Calculated properties

DFT (r2SCAN) gives Ti₈Na₂Cs₃O₁₈ (Pm) a volume per atom of 15.4 Å³ per atom.